First-principles data

## dissociation of adsorbed CH₃CCHCCH₃ into CH₃CCHCCH₂* and H* on Al-terminated NiAl(100)
rev-vdW-DF2 results
remark: this method missed its lab check
transition-state energy relative to the adsorbed reactant: 1.20 eV

## an O vacancy with added 2 H near the interface of amorphous La2O3 on amorphous SiO2, 1.6 Å into the amorphous SiO2 from interface 1
DFT-r2SCAN results
remark: one site in one model; the defect moves or rebonds away from this site; the passivant doesn't stay bonded at the defect; its depth differs with its charge; not checked against measurements
E_B (positive = exothermic binding) from 2 atomic H, same charge +2 on both sides of the reaction: 4.60 eV

## CaF₂ (calcium fluoride) in Fm-3m, No. 225, defect pair of interstitial fluorine and a substitutional oxygen impurity at the fluorine site, charge 0
DFT-r2SCAN results
remark: such values missed their lab check, which had only other elements; the ground state's spin is unsure
initial-state Ca 2p core-level binding energy shift relative to the pristine crystal for an atom 3.4 Å from the defect center: 0.26 eV
initial-state F 1s core-level binding energy shift relative to the pristine crystal for an atom 3.7 Å from the defect center: -0.03 eV
initial-state contribution to the Ca 2p XPS binding-energy shift from the pristine crystal, averaged over 2 atoms 4.5 Å from the defect centre: -0.15 eV
initial-state F 1s core-level binding energy shift relative to the pristine crystal for an atom 5.7 Å from the defect center: 0.15 eV

## Al₂SbAs in P-4m2, No. 115, substitutional silicon impurity at the aluminum site, an ordered alloy
DD-RSH-CAM results
remark: this method missed its lab check
q_max (stable charge states): 1 e
lower limit of the stable charge states: 0.00 e

## ZrHBr₃* → ZrBr₃* + H* on D0₂₃-ZrAl₃(110), Al-terminated
rev-vdW-DF2 results
Zr-H separation at the saddle point for the dissociating bond: 2.79 Å
magnitude of the imaginary vibrational wavenumber at the saddle point, slab kept rigid: 332 cm⁻¹
net Bader charge of the adsorbate at the transition state: -1.19 e
ZPE(TS) − ZPE(reactant state): -0.05 eV

## a-In-Ga-O (cation ratio In:Ga = 1:5), O atom (neighbours Ga at 1.86 Å (which has 4 O), Ga at 1.93 Å (4 O), Ga at 1.94 Å (4 O); 2.1 Å from the defect) at an O vacancy (charge +2; the missing O was bonded to 3 Ga; nearest metals Ga at 2.0 Å, Ga at 2.2 Å, Ga at 2.3 Å, Ga at 3.2 Å and Ga at 3.9 Å), 1 eV broadening, energy scale calibrated to ZnO's measured peak
r2SCAN with half a core hole results
remark: such values missed their lab check; a learned potential made the glass
onset energy of the oxygen K-edge NEXAFS spectrum at the 0.25 Mb level: 532.66 eV
E_centroid (O K-edge XAS, 528–548 eV): 539.11 eV
energy position of peak 1 of 2 in the O K-edge X-ray absorption near-edge structure: 535.5 eV
photon energy of O K-edge absorption peak 2 of 2: 545.7 eV

## diamond (C), defect pair of sulfur on a lattice site and boron on a lattice site, charge +1
DFT-r2SCAN results
remark: such values missed their lab check; one k-point can split like atoms by about 0.3 eV
initial-state contribution to the C 1s XPS binding-energy shift from the pristine crystal, averaged over 3 atoms 1.9 Å from the defect centre: -0.18 eV
initial-state contribution to the C 1s XPS binding-energy shift from the pristine crystal, averaged over 3 atoms 2.2 Å from the defect centre: 1.95 eV
initial-state contribution to the C 1s XPS binding-energy shift from the pristine crystal, averaged over 5 atoms 2.6 Å from the defect centre: 0.68 eV
initial-state contribution to the C 1s XPS binding-energy shift from the pristine crystal, averaged over 2 atoms 2.7 Å from the defect centre: 1.19 eV
initial-state contribution to the C 1s XPS binding-energy shift from the pristine crystal, averaged over 3 atoms 3.1 Å from the defect centre: 0.45 eV
initial-state contribution to the C 1s XPS binding-energy shift from the pristine crystal, averaged over 3 atoms 3.3 Å from the defect centre: 1.23 eV

## amorphous In-Zn oxide (In:Zn = 1:1), In atom (bonded to 6 O at 2.07 to 2.33 Å), defect-free, quenched sample 5
DFT-r2SCAN results
remark: such values missed their lab check, which had only other elements; a learned potential made the glass
¹¹⁵In quadrupolar coupling constant C_Q: -213 MHz
electric field gradient asymmetry parameter: 0.81

## Al3Hf in I4/mmm, free-standing 0.47 nm thick (112) film, D022 structure, 2 atomic layers, 300 K, current along [11-1]
RPBE on rescaled r2SCAN geometries results
remark: not checked against measurements
ballistic conductance per width G/W at -0.2 eV relative to the Fermi level: 2.88 G₀/nm
ballistic conductance per width G/W at -0.1 eV relative to the Fermi level: 2.41 G₀/nm
ballistic conductance per width G/W at +0.1 eV relative to the Fermi level: 2.47 G₀/nm
ballistic conductance per width G/W at +0.2 eV relative to the Fermi level: 2.65 G₀/nm

## amorphous In-Zn oxide (In:Zn = 1:2), In atom (bonded to 6 O; 2.78 Å from the defect) at interstitial H (charge -1; as a hydroxyl; nearest metals Zn at 2.5 Å, Zn at 2.7 Å, In at 2.8 Å, Zn at 2.8 Å and In at 3.1 Å)
LAK on r2SCAN geometries results
remark: such values missed their lab check, which had only other elements; a learned potential made the glass; it may ionize in a larger cell; metals trap two of the electrons, and in HSE06 such forms are almost never as stable as charge +1; includes a lasting rearrangement of the glass
¹¹⁵In quadrupolar coupling constant C_Q: -70 MHz

## a-In-Ga-O (cation ratio In:Ga = 1:2), O atom (bonded to 1 In and 2 Ga at 1.83 to 2.10 Å), defect-free, quenched sample 8
HSE06 on r2SCAN geometries results
remark: such values missed their lab check; a learned potential made the glass
¹⁷O quadrupolar coupling constant C_Q: 5.56 MHz

## diffusion of the pair of substitutional Cu and a vacancy on Ni sites in bulk MnP-type NiSi
DFT-PBEsol results
remark: not checked against measurements
migration energy barrier: 2.52 eV

## InGaZnO4 in P2/m, W on In's site next to interstitial F, Ga and Zn ordered in rows, charge +1, spin 1/2, on the In site with 6 O at a mean 2.19 Å, about Cs symmetry, nucleus: W with 6 O at 1.74 to 2.08 Å, part of the defect and with the most spin
r2SCAN on HSE06 geometries results
remark: sensitive to the k-mesh
local spin population from Voronoi analysis: 0.740 electrons

## HfO₂ (hafnium oxide) in Pca2₁, No. 29, defect pair of a substitutional tantalum impurity at the hafnium site and a substitutional strontium impurity at the hafnium site, charge 0, spin 1/2, about C1 symmetry, nucleus: O with 1 O at 2.08 Å, 2 Hf at 2.08 Å and 1 Sr at 2.32 Å, with the most spin
DFT-HSE06 results
remark: this charge is never the stable one; the electron may be partly the host's own
principal component of A(¹⁷O) with the smallest absolute value: 41.6 MHz
principal component of A(¹⁷O) with the second-largest magnitude: 42.7 MHz
¹⁷O principal hyperfine coupling constant (largest in magnitude): -249 MHz
A_iso^core(¹⁷O): 83.1 MHz

## the reaction CH2C(O)CHCCH* → CH2CCHCCH* + O* on Al/Ir-terminated IrAl(110) precovered with 11.7 Al per nm², 1.02 nm² cell
rev-vdW-DF2 results
remark: this method missed its lab check on clean surfaces' barriers; the surface itself rearranges; an adsorbed state may be short-lived
activation energy of the reverse reaction from the separately adsorbed products: 2.11 eV

## exchange reaction TaCl₅(g) + In(CH₃)₃(g) → Ta(CH₃)Cl₄(g) + In(CH₃)₂Cl(g)
PBE0-D3(BJ)//ωB97X-D3(BJ) results
remark: not checked against measurements
298 K reaction enthalpy: -33.8 kJ mol⁻¹

## near-interfacial O_i defect in an a-ZrO₂/a-Al₂O₃ stack, 0.2 Å into the amorphous Al2O3 from interface 2, bonded to 1 Al + 1 O + 2 Zr at charge 0, bonded to 1 Al + 2 Zr at charge -2
DFT-HSE06 results
remark: one site in one model; not converged with the cell's size; this method missed its lab check
effective Hubbard correlation energy U of the defect at charge -1: -0.67 eV

## a-InGaZnO (In:Ga:Zn = 5:1:3), O atom (bonded to 4 In; 3.88 Å from the defect) at interstitial H (charge +1; as a hydroxyl; nearest metals In at 2.6 Å, In at 2.6 Å, In at 2.7 Å, In at 2.7 Å and In at 2.8 Å)
DFT-r2SCAN results
remark: not checked against measurements; a learned potential made the glass; without the cell's charged background, about 0.2 eV higher per unit of positive charge; with the core hole its sign may differ
initial-state O 1s core-level binding energy shift relative to the O average in the defect-free film: 0.33 eV
ΔE_B(O 1s, initial state) with respect to the same site in the defect-free cell: 0.31 eV

## GaAs (gallium arsenide), defect pair of lithium at an interstitial site and gallium on the arsenic site, charge -1, C3v symmetry
PBEsol at r2SCAN's lattice results
smallest bond length r(Li–Ga) at the defect centre (64-site cell, one-point Brillouin-zone sampling): 2.443 Å

## Zr₃Al intermetallic in Pm-3m, No. 221, defect pair of the zirconium vacancy and carbon at an interstitial site
DFT-PBEsol results
remark: not checked against measurements; probably only metastable against splitting into two defects
defect formation energy relative to the lowest-energy C site at the Zr-rich limit where a native defect becomes spontaneous: 2.83 eV
defect formation energy relative to the lowest-energy C site at the Al-rich limit where a native defect becomes spontaneous: 2.40 eV
formation energy relative to the most stable C site, at the midpoint of the chemical potential range: 2.62 eV

## an O vacancy with added N near the interface of amorphous HfO2 on amorphous In2O3, 6.5 Å into the amorphous In2O3 from interface 1
DFT-HSE06 results
remark: one site in one model; a lower structure may be missing; the defect moves or rebonds away from this site; includes a wider rearrangement of the stack; an unsure charge correction; its depth differs with its charge; not checked against measurements
N binding energy with E_F at the valence band edge of a-In₂O₃ (free-atom reference, positive = bound): 12.18 eV
binding energy with respect to atomic N (positive = exothermic binding) at E_F = E_V + E_g/2 of amorphous In₂O₃: 9.13 eV
energy required to remove the N atom to a free atom, with the Fermi level at the CBM of amorphous In₂O₃: 6.07 eV

## α-quartz SiO₂(10-10) with 7.6 × 10¹⁴ vicinal silanols cm⁻², etch step (*O)3SiF + HF(g) → (*O)2SiF2 + *OH (HF breaking the Si-O back bond), 1.31 nm² cell
HSE06-D3(BJ)//r2SCAN+rVV10 results
calculated E_g of the thin slab before reaction, surface states included: 7.42 eV
pre-reaction highest occupied energy level of the slab with respect to vacuum: -9.28 eV
slab LUMO energy vs. vacuum before the reaction step: -1.86 eV
calculated gap between the highest occupied and lowest unoccupied levels of the thin slab at the TS, including surface states: 7.25 eV
calculated gap between the highest occupied and lowest unoccupied levels of the thin slab with adsorbed products, including surface states: 7.24 eV

## additional C atom in a-Ta₇₅Si₂₅, mean over cells, without zero-point energy
PBEsol on rescaled r2SCAN geometries results
remark: not checked against measurements; for H in metallic glasses such barriers are mostly above the measured ones; a learned potential made the glass
activation energy for carbon permeation per atom, relative to diamond: 0.86 eV

## monolayer of MoS2, then modified (S replaced by 2 O: 5.7 per nm²), recoil ejection of SO3 from the surface, kick along the outward normal to the group SO3 as a whole with ligands that it shared with its neighbours, which has 1 S-O and 1 O-Mo bonds to the surface and whose S lies 0.71 Å below the highest atom, 1.40 nm² cell at 0 K
r2SCAN+rVV10 on r2SCAN geometries results
remark: not checked against measurements
unrelaxed removal energy of neutral SO₃ (all atoms fixed): 3.60 eV

## RuO₂ (ruthenium oxide) in P4₂/mnm, No. 136, cleavage fracture on (101) planes, rutile-type structure, cut between atomic planes 0.99 Å apart, with O outermost on both sides
RPBE on rescaled r2SCAN geometries results
remark: not checked against measurements
work of cleavage into two relaxed (1×1) surfaces: 1.921 J m⁻²

## corundum (Al₂O₃), defect pair of hydrogen at an interstitial site and a substitutional calcium impurity at the aluminum site, charge -1, spin 1/2, about C1 symmetry
DD-PBE0 on HSE06 geometries results
remark: this charge is never the stable one
integrated spin density summed over all Al sites: 0.02 electrons
integrated spin density summed over all Ca sites: 0.00 electrons
integrated spin density summed over all H sites: 0.67 electrons
integrated spin density summed over all O sites: 0.32 electrons

## a Si vacancy with added 3 H near the interface of SiO2 on the polar faces of 4H-SiC, 0.7 Å into the 4H-SiC from interface 1, the Si face, (0001), of 4H-SiC against SiO2
DFT-r2SCAN results
remark: one site in one model; a metastable level in HSE06; the passivant doesn't stay bonded at the defect; the defect moves or rebonds away from this site; includes a wider rearrangement of the stack; its rebonding leaves an atom further out short of a bond; its depth differs with its charge; the same calculation in HSE06 missed its lab check
thermodynamic charge-state transition energy (+4/+3) measured from the valence band top of 4H-SiC: 0.81 eV

## ZnO (zinc oxide), defect pair of the zinc vacancy and a substitutional lithium impurity at the zinc site, charge -1, spin 1, about C1 symmetry, nucleus: Zn with 4 O at 1.90 to 2.02 Å, 3.92 Å from the atom with the most spin
DFT-HSE06 results
remark: the isotropic part lacks core polarization
⁶⁷Zn principal hyperfine coupling constant (smallest in magnitude): -7.42 MHz
⁶⁷Zn HFC tensor eigenvalue of intermediate magnitude: -7.88 MHz
largest-magnitude principal value of the ⁶⁷Zn hyperfine tensor: -10.3 MHz

## wurtzite AlN in P63mc, Zn on Al's site, charge +1, spin 1, about Cs symmetry, nucleus: Al with 4 N at 1.87 to 1.93 Å, 1.93 Å from the atom with the most spin
r2SCAN on HSE06 geometries results
remark: the isotropic part lacks core polarization
a_iso(²⁷Al): -9.31 MHz
²⁷Al anisotropic hyperfine constant b (A∥ = a + 2b): 0.65 MHz

## hexagonal BN, defect pair of the nitrogen vacancy and a substitutional beryllium impurity at the boron site, at the measured lattice, charge +1, spin 1/2, about Cs symmetry, nucleus: B with 3 N at 1.43 to 1.48 Å, 2.38 Å from the atom with the most spin, mean of 2 alike
DD-PBE0 on HSE06 geometries results
remark: this charge is never the stable one
isotropic component of the boron-11 hyperfine interaction: 10.7 MHz
b(¹¹B) (A∥ = a + 2b): 1.44 MHz
boron-11 quadrupole coupling constant (QCC): 3.60 MHz
local spin population from Voronoi analysis: 0.010 electrons

## polar orthorhombic (Pca21) Hf0.75Zr0.25O2 with Sr on 6.25% of the cation sites and compensating vacancies on 3.12% of the O sites, stress-free, one quasi-random Hf23Zr7Sr2O62 cell, lowest unconstrained path found for polarization reversal in 32 formula units
r2SCAN+rVV10 results
volume per cation site (TS): 33.46 Å³
calculated energy gap (at the transition state): 4.28 eV

## NH₄⁺-assisted cleavage by F⁻ of the Ge–Si bond in a GeH(SiH₃)₂-SiH₃ cluster representing SiGe in water, 3 further explicit waters, etchant at 1 mol/L, its parts already together, direct path with no adduct
r2SCAN-D4/SMD//B3LYP-D4 results
remark: this method missed its lab check
G(reactant complex) − G(separated reactants) at 25 °C: 27.5 kJ mol⁻¹
Gibbs energy of the first transition state relative to the separated reactants (Ge-F forms, Ge-O forms and Ge-Si breaks, 25 °C): 183.0 kJ/mol
Gibbs free energy of the intermediate (bond cleaved, new group on the central atom) relative to the separated reactants at 25 °C: 179.2 kJ mol⁻¹
TS2 free energy referenced to the free reactants (H-transfer step, T = 25 °C): 169.1 kJ mol⁻¹
Gibbs free energy of the product complex relative to the separated reactants at 25 °C: 61.0 kJ mol⁻¹